Computed values

crystal, space group, system, theory, remark, result
pristine Si0.5Ge0.5(100) in the p(2×2) asymmetric-dimer configuration, -, "recoil ejection of Ge from the surface, 8.459 eV Ge recoil perpendicular to and away from the surface, site 0.05 Å below the outermost atom, 3 Ge–Si surface bonds, cell area 1.22 nm², 0 K, one run", r2SCAN molecular dynamics, -, height of the Ge atom above its initial position at 115.92 fs 3.52 angstrom; height of the Ge atom above its initial position at 147.72 fs 4.06 angstrom; height of the Ge atom above its initial position at 179.51 fs 4.53 angstrom
the gas-phase ligand exchange HfCl4 + In(CH3)3 → Hf(CH3)Cl3 + In(CH3)2Cl, -, -, transition-state theory with Eckart tunneling on ωB97M-V//ωB97X-D3(BJ), "not checked against measurements; overstated, as the saddle lies below the reactants", log10 of the per-collision reaction probability at 100 °C in the high-pressure limit -3.0; log10 of the per-collision reaction probability at 200 °C in the high-pressure limit -3.4; log10 of the per-collision reaction probability at 300 °C in the high-pressure limit -3.7; log10 of the per-collision reaction probability at 400 °C in the high-pressure limit -4.0
ruthenium monosilicide (RuSi), Pm-3m, "unsupported Ø 0.87 nm nanowire with [111] axial orientation, made, 24 atoms per unit cell, composition Ru12Si12, T = 300 K, transport along the wire axis", PBEsol on rescaled r2SCAN geometries, not checked against measurements, "G_ball 6.91 G₀; ballistic conductance normalised to cross-sectional area 0.912 ×10¹⁵ S/m²; ballistic G/A as a fraction of the bulk value 2.00; conductivity ratio σ/σ_bulk assuming equal, constant relaxation times 0.681"
GeSe2 (amorphous), -, "reaction Ge-Se + H2S → Ge-SH + H-Se of one molecule with one Ge-Se bond, one typical bond, r = 2.36 Å, θ(Ge–Se–Ge) = 102°, nearest neighbors of attacked Ge: 4 Se, of leaving Se: 2 Ge", PBE0-D3(BJ) on r2SCAN+rVV10 geometries, a learned potential made the glass, "theoretical band gap at Γ of the host cell before the molecule is added 2.59 eV; theoretical band gap Eg of the simulation cell (Γ point, pre-reactive complex) 2.44 eV; theoretical HOMO–LUMO gap of the transition-state cell at Γ 2.57 eV; theoretical band gap Eg of the simulation cell (Γ point, product) 2.63 eV"
reaction WCl5(g) + 5/2 CH3OH(g) → W(s) + 5/2 HCHO(g) + 5 HCl(g), -, -, optB88-vdW//rev-vdW-DF2, "this method missed its lab check, putting depositions too far uphill", ΔE_elec of reaction 3.85 eV; reaction Gibbs energy at 200 °C with all gaseous species at partial pressures of 1 bar 0.71 eV; reaction Gibbs energy at 300 °C with all gaseous species at partial pressures of 1 bar 0.19 eV; reaction Gibbs energy at 400 °C with all gaseous species at partial pressures of 1 bar -0.33 eV
the gas-phase dissociative electron attachment e⁻ + GaMe3(py) → GaMe2(py)⁻ + CH3, -, py: pyridine, ωB97M-V//ωB97X-D3(BJ), not checked against measurements; a ground state's spin is unsure; spin-contaminated, 0 K thermochemical limit for the reaction 2.70 eV
trinickel aluminide (Ni3Al), Pm-3m, "L1₂ structure, shear on (111) along [1-10], all other stresses relaxed", GGA-PBEsol, -, interatomic distance of the most elongated Ni-Al neighbor pair at 0% applied shear strain 2.490 angstrom; interatomic distance of the most elongated Ni-Al neighbor pair at 1.4% applied shear strain 2.503 angstrom; interatomic distance of the most elongated Ni-Al neighbor pair at 3.5% applied shear strain 2.524 angstrom; interatomic distance of the most elongated Ni-Al neighbor pair at 7% applied shear strain 2.562 angstrom; interatomic distance of the most elongated Ni-Al neighbor pair at 10.5% applied shear strain 2.606 angstrom; interatomic distance of the most elongated Ni-Al neighbor pair at 14% applied shear strain 2.652 angstrom
O vacancy with added H near the amorphous La2O3/amorphous SiO2 interface, -, "a-La2O3 side of interface 1, d = 0.5 Å", TASK, one site in one model; shallow levels aren't counted; the passivant doesn't stay bonded at the defect; a nearby site is lower; a lower state of another sort isn't counted; includes a wider rearrangement of the stack, preferred charge state for a Fermi level at the valence band top of amorphous La2O3 3 e; stable charge q with the Fermi energy at the amorphous La2O3 conduction-band edge -1 e
alpha-gallium oxide, -, "Cl_O, charge state +1, free-carrier scattering neglected, defect concentration 1 × 10²⁰ cm⁻³", HSE06 (partly with r2SCAN force constants) + T-matrix and Boltzmann transport, the same calculation in r2SCAN missed its lab check on dopants that give free carriers; the defect's scattering is probably a little low, in-plane (⊥ c) lattice thermal conductivity at 300 K 12.9 W/m·K; κph(300 K) along c 14.2 W/m·K
Rh(CH2CHCH2)3* dissociation to Rh(CH2CHCH2)2(CH2CHCH)* + H* on CO/Rh(211) with 7.3 CO species/nm², -, surface cell area 1.78 nm², optB88-vdW//rev-vdW-DF2, "the same calculation in rev-vdW-DF2 missed its lab check on clean surfaces' barriers; the barrier may be too high, as the path starts above the reactants' lowest state; it binds differently on the clean surface", "TS energy shift, covered minus clean surface, gas-referenced 2.22 eV"
interstitial O near the interface of Si2N2O on Si(001), -, "1.8 Å into the Si from interface 2, bonded to 2 Si at charge 0, bonded to 2 Si at charge -2", HSE, one site in one model; one charge is only metastable; this method missed its lab check; includes rebonding, "total mass-weighted displacement, 0/-2 11.7 amu^½ Å"
"SiH(GeH3)F-H + OH⁻ (aqueous Si-H cleavage, SiGe cluster model)", -, "3 extra explicit H2O, [etchant] = 1 M, associative pathway", LC-ωPBE-D3(BJ)/SMD//B3LYP-D4, "this method missed its lab check; the change with temperature is unreliable; rough, as its top isn't a saddle", decadic logarithm of the Eyring–Polanyi rate per bond in s⁻¹ at 80 °C with etchant at 1 mol dm⁻³ 6.3